Calculated properties

LuTlGeSe₃ (space group P2₁/m, #11) by r2SCAN+rVV10 => field gradient Vzz (Ge) -6.61 ×10²¹ V/m², field gradient's asymmetry (Ge) 0.31, quadrupole coupling size (Ge) 31.3 MHz, highest NQR line (Ge) 5.18 MHz
Sr3WN4 (space group Pbca) by r²SCAN => field gradient Vzz (W) 7.55 ×10²¹ V/m², field gradient's asymmetry (W) 0.97
YPd4In2Ga (space group R-3m) by r²SCAN => field gradient Vzz (Y) -2.38 ×10²¹ V/m², field gradient's asymmetry (Y) 0.00, field gradient Vzz (In) 6.89 ×10²¹ V/m², field gradient's asymmetry (In) 0.00, quadrupole coupling size (In) 129 MHz, highest NQR line (In) 21.4 MHz
Ba3VO6 (space group Cmc21) by r²SCAN => field gradient Vzz (V) -2.87 ×10²¹ V/m², field gradient's asymmetry (V) 0.17, quadrupole coupling size (V) 3.61 MHz, highest NQR line (V) 0.772 MHz